When dichlorobis(cyclopentadienyl)hafnium adsorbed on a full inhibitor layer of (dimethylamino)trimethylsilane (bound by SiMe3(NMe2) + H* → SiC3H9* + C2H7N; 2.8 per nm²), less one molecule per cell, on amorphous SiO<sub>2</sub> surface with an OH density of 4.1 nm⁻² (1.45 nm² supercell) is calculated with ωB97M-V//r2SCAN+rVV10 (remark: not checked against measurements; one patch of a glass that a learned potential made; the slab has a lower form), the adsorption energy of the intact molecule, negative when bound is -0.99 eV. When an O atom (bonded to 2 Ga and 2 Zn at 1.89 to 2.13 Å) in a-InGaZnO<sub>4</sub> (cooling rate 3 K/ps) (defect-free, melt-quenched sample 3) is calculated with HSE06 on r2SCAN geometries (remark: such values missed their lab check; a learned potential made the glass), the C_Q(¹⁷O) is 2.53 MHz.